Simulation summary

harmonic transition-state theory on RPBE//rev-vdW-DF2 run on HCO(ads) → CH(ads) + O(ads) on Mo(110) at an O precoverage of 10.7 nm⁻², lateral cell area: 1.12 nm² (remark: the layer has a lower arrangement that the search missed; the barrier may be far too high, as the path may not begin at the reactant's lowest pose) finished: base-10 logarithm of the forward reaction rate constant in s⁻¹ at 200 °C = -2.8, base-10 logarithm of the forward reaction rate constant in s⁻¹ at 300 °C = -0.1, base-10 logarithm of the forward reaction rate constant in s⁻¹ at 400 °C = 1.8, log10(k_rev/s⁻¹) at 300 °C, per site at unit coverages = -11.2
harmonic transition-state theory on rev-vdW-DF2 run on reaction Ru(C2H5)Cp(CO)2* → Ru(CH3CH)Cp(CO)2* + H* on Ru(10-11) (remark: this method missed its lab check on barriers) finished: base-10 logarithm of the forward reaction rate constant in s⁻¹ at 200 °C = 10.2, base-10 logarithm of the forward reaction rate constant in s⁻¹ at 300 °C = 10.7, base-10 logarithm of the forward reaction rate constant in s⁻¹ at 400 °C = 11.1, log10(k_rev/s⁻¹) at 300 °C, per site at unit coverages = -3.5, log10 of the reactive sticking coefficient at 300 °C = 0.0
harmonic transition-state theory on r2SCAN+rVV10//rev-vdW-DF2 run on decomposition of surface-bound AlCl2 to surface-bound AlCl and chlorine adatom on Ir(111) (remark: the same calculation in rev-vdW-DF2 missed its lab check on barriers) finished: base-10 logarithm of the forward reaction rate constant in s⁻¹ at 200 °C = 8.8, base-10 logarithm of the forward reaction rate constant in s⁻¹ at 300 °C = 9.5, base-10 logarithm of the forward reaction rate constant in s⁻¹ at 400 °C = 10.0, log10(k_rev/s⁻¹) at 300 °C, per site at unit coverages = 9.5
harmonic transition-state theory on RPBE//rev-vdW-DF2 run on reaction H2* + Cl* → HCl* + H* on Rh(111) precovered with 6.0 I per nm², lateral cell area: 1.01 nm² (remark: DFT didn't follow the whole path) finished: log10 of the forward reaction rate per site in s⁻¹ at unit coverages and 200 °C = 1.7, log10 of the forward reaction rate per site in s⁻¹ at unit coverages and 300 °C = 3.5, log10 of the forward reaction rate per site in s⁻¹ at unit coverages and 400 °C = 4.9, log10(k_rev/s⁻¹) at 300 °C, per site at unit coverages = 3.0